DFT results

4H-carborundum, point defect Nb<sub>C</sub>, site 2a, first coordination shell 4 × Si, average site–Si distance 1.89 Å by r2SCAN => Bader charge on Nb for defect charge state q = +2 0.75 e, Bader charge on Nb for defect charge state q = +1 0.47 e, Bader charge on Nb for defect charge state q = -1 0.46 e
cubic aluminium arsenide, point defect Nb<sub>Al</sub> by r2SCAN => Bader charge on Nb for defect charge state q = +2 1.49 e, Bader charge on Nb for defect charge state q = +1 1.38 e, Bader charge on Nb for defect charge state q = 0 1.23 e
sinoite (disilicon dinitride oxide), point defect Nb<sub>Si</sub> by r2SCAN (remark: this charge state isn't settled) => Bader charge on Nb for defect charge state q = -3 1.73 e
tetragonal hafnium dioxide, point defect Nb<sub>Hf</sub> by r2SCAN => Bader charge on Nb for defect charge state q = +1 2.87 e, Bader charge on Nb for defect charge state q = 0 2.50 e, Bader charge on Nb for defect charge state q = -1 2.06 e
ordered Ge<sub>0.25</sub>Si<sub>0.75</sub> [P-4m2], point defect Nb<sub>Ge</sub>, ordered alloy by r2SCAN (remark: may be far off, from a poor partition) => Bader charge on Nb for defect charge state q = +1 0.87 e, Bader charge on Nb for defect charge state q = 0 0.86 e, Bader charge on Nb for defect charge state q = -1 0.84 e
zinc-blende indium(III) arsenide [F-43m], point defect Nb<sub>In</sub> by r²SCAN+rVV10 => Bader charge on Nb for defect charge state q = +2 1.47 e, Bader charge on Nb for defect charge state q = +1 1.38 e, Bader charge on Nb for defect charge state q = 0 1.24 e
Nb on W's site beside N on Se's site in free-standing monolayer 2H-WSe2 by HSE06 (remark: such sites, shapes and spins missed their lab check) => Nb Bader charge, charge state -2 1.65 e, nearest-neighbour N–W distance in charge state -2 1.98 Å, N Bader charge, charge state -2 -1.36 e
Pb2ZrTiO6 [R3m], Nb on Ti's site by r2SCAN => Bader charge on Nb for defect charge state q = +1 2.89 e
2H-molybdenum(IV) telluride, point defect Nb<sub>Mo</sub> by r²SCAN+rVV10 => Bader charge on Nb for defect charge state q = -1 1.17 e
rutile SnO2 [P42/mnm], Nb on Sn's site by r2SCAN => Bader charge on Nb for defect charge state q = +1 2.95 e
orthorhombic tritantalum pentanitride, point defect Nb<sub>Ta</sub>, 8f Wyckoff site, 6 N neighbours, mean distance 2.09 Å by r2SCAN => Bader charge on Nb for defect charge state q = 0 2.53 e